low-density amorphous InGaZnO4 (4.75 g/cm³), O atom (bonded to 2 In and 1 Ga; 3.81 Å from the defect) at an O vacancy holding one H (charge +1; as H on metal; the missing O was bonded to 1 Ga and 2 Zn; nearest metals Ga at 1.8 Å, Zn at 2.1 Å, Zn at 2.8 Å, In at 3.1 Å and Ga at 3.7 Å) / LAK on r2SCAN geometries (remark: such values missed their lab check; a learned potential made the glass; the sign means little, as η is near 1) / nuclear quadrupole coupling constant C_Q of ¹⁷O -3.88 MHz